{"formula": "TiTa2C2", "sg": "C2/c", "case": "(110) surface, 4.4 Å film", "xc": "PBEsol", "mean density of states in a window of roughly ±0.2 eV centred on E_F [states/eV per atom]": 0.440}
{"formula": "ZrTiPd", "sg": "I4mm, tetragonal", "xc": "r2SCAN", "cell volume per atom [Å^3/atom]": 18}